Computed values

Task: estimate the hybrid DFT (HSE06) result for GaPd$_2$ (space group Pnma) (r²SCAN meta-GGA geometry, axes labelled c, a, b from longest to shortest).
Answer: specific Sharvin conductance, (111) plane 0.591 ×10¹⁵ S/m²

Q: What does DFT (r2SCAN) give for CuSiZr (space group Pnma) (r²SCAN meta-GGA geometry, axes labelled c, a, b from longest to shortest)?
A: The specific Sharvin conductance, (111) plane is 0.368 ×10¹⁵ S/m².

Q: What does DFT (r2SCAN) give for LaRh (space group Cmcm) (r2SCAN structure, axes a < c < b)?
A: The specific Sharvin conductance, (001) plane is 0.303 ×10¹⁵ S/m², the specific Sharvin conductance, (100) plane is 0.260 ×10¹⁵ S/m², the specific Sharvin conductance, (010) plane is 0.193 ×10¹⁵ S/m², the specific Sharvin conductance, (110) plane is 0.256 ×10¹⁵ S/m², the specific Sharvin conductance, (101) plane is 0.281 ×10¹⁵ S/m² and the specific Sharvin conductance, (011) plane is 0.300 ×10¹⁵ S/m².

Task: estimate the hybrid DFT (HSE06) result for B19 MoRh (r²SCAN meta-GGA geometry, axes labelled c, a, b from longest to shortest) (remark: the lattice has imaginary phonons at 295 K in one or more functionals).
Answer: specific Sharvin conductance, (111) plane 1.26 ×10¹⁵ S/m²

Q: What does DFT (PBEsol) give for InIrLi$_2$ (space group F$\bar{4}$3m) (remark: not checked against measurements)?
A: The specific Sharvin conductance, (001) plane is 0.674 ×10¹⁵ S/m², the specific Sharvin conductance, (110) plane is 0.652 ×10¹⁵ S/m², the specific Sharvin conductance, (111) plane is 0.645 ×10¹⁵ S/m² and the ballistic conductance per area, mean over all planes is 0.661 ×10¹⁵ S/m².

Q: What does DFT (PBEsol) give for beta-LiPb (space group Pm$\bar{3}$m) (remark: not checked against measurements; the lattice has imaginary phonons at 295 K in one or more functionals)?
A: The specific Sharvin conductance, (001) plane is 0.792 ×10¹⁵ S/m², the specific Sharvin conductance, (110) plane is 0.910 ×10¹⁵ S/m², the specific Sharvin conductance, (111) plane is 0.995 ×10¹⁵ S/m² and the ballistic conductance per area, mean over all planes is 0.902 ×10¹⁵ S/m².

Q: What does DFT (PBEsol) give for hexagonal Laves phase Os$_2$Sc (crystal structure from r2SCAN)?
A: The specific Sharvin conductance, (0001) plane is 0.970 ×10¹⁵ S/m², the specific Sharvin conductance, (10$\bar{1}$0) plane is 0.492 ×10¹⁵ S/m², the specific Sharvin conductance, (11$\bar{2}$0) plane is 0.499 ×10¹⁵ S/m² and the specific Sharvin conductance, (10$\bar{1}$1) plane is 0.690 ×10¹⁵ S/m².

Task: estimate the DFT (PBEsol) result for CaCu$_2$P$_2$ (space group I4/mmm) (crystal structure from r2SCAN).
Answer: specific Sharvin conductance, (001) plane 0.373 ×10¹⁵ S/m², specific Sharvin conductance, (100) plane 0.293 ×10¹⁵ S/m², specific Sharvin conductance, (110) plane 0.294 ×10¹⁵ S/m², specific Sharvin conductance, (101) plane 0.306 ×10¹⁵ S/m² and specific Sharvin conductance, (111) plane 0.303 ×10¹⁵ S/m²

Q: What does LAK give for CrB4 (space group Immm) (r2SCAN structure, axes a < b < c) (remark: the lattice has imaginary phonons at 295 K in one or more functionals)?
A: The specific Sharvin conductance, (111) plane is 0.181 ×10¹⁵ S/m².

Task: estimate the hybrid DFT (HSE06) result for MoPt2 (space group Immm) (remark: not checked against measurements; the lattice has imaginary phonons at 295 K in one or more functionals).
Answer: specific Sharvin conductance, (111) plane 1.04 ×10¹⁵ S/m² and ballistic conductance per area, mean over all planes 0.870 ×10¹⁵ S/m²

Q: What does DFT (r2SCAN) give for Heusler Cu$_2$GaSc (crystal structure from r2SCAN)?
A: The specific Sharvin conductance, (001) plane is 0.555 ×10¹⁵ S/m², the specific Sharvin conductance, (110) plane is 0.566 ×10¹⁵ S/m² and the specific Sharvin conductance, (111) plane is 0.600 ×10¹⁵ S/m².

Task: estimate the r2SCAN+SOC result for SrZn5 (space group Pnma) (r2SCAN structure, axes b < c < a).
Answer: specific Sharvin conductance, (111) plane 0.383 ×10¹⁵ S/m²

Q: What does DFT (r2SCAN) give for AlAu$_2$Zr$_3$ (space group Fd$\bar{3}$m) (crystal structure from r2SCAN)?
A: The specific Sharvin conductance, (001) plane is 0.252 ×10¹⁵ S/m², the specific Sharvin conductance, (110) plane is 0.247 ×10¹⁵ S/m² and the specific Sharvin conductance, (111) plane is 0.249 ×10¹⁵ S/m².

Task: estimate the LAK result for Li$_{13}$Sn$_5$ (space group P$\bar{3}$m1) (crystal structure from r2SCAN).
Answer: specific Sharvin conductance, (0001) plane 0.213 ×10¹⁵ S/m², specific Sharvin conductance, (10$\bar{1}$0) plane 0.334 ×10¹⁵ S/m², specific Sharvin conductance, (11$\bar{2}$0) plane 0.330 ×10¹⁵ S/m² and specific Sharvin conductance, (10$\bar{1}$1) plane 0.325 ×10¹⁵ S/m²

Task: estimate the DFT (PBEsol) result for NbTe$_4$ (space group P4/mcc) (crystal structure from r2SCAN) (remark: without dispersion, so weakly bound layers or chains may lie too far apart).
Answer: specific Sharvin conductance, (001) plane 0.254 ×10¹⁵ S/m², specific Sharvin conductance, (100) plane 0.114 ×10¹⁵ S/m², specific Sharvin conductance, (110) plane 0.116 ×10¹⁵ S/m², specific Sharvin conductance, (101) plane 0.204 ×10¹⁵ S/m² and specific Sharvin conductance, (111) plane 0.178 ×10¹⁵ S/m²

Task: estimate the hybrid DFT (HSE06) result for Laves phase Bi$_2$K (crystal structure from r2SCAN) (remark: without dispersion, so weakly bound layers or chains may lie too far apart).
Answer: specific Sharvin conductance, (001) plane 0.514 ×10¹⁵ S/m², specific Sharvin conductance, (110) plane 0.521 ×10¹⁵ S/m² and specific Sharvin conductance, (111) plane 0.467 ×10¹⁵ S/m²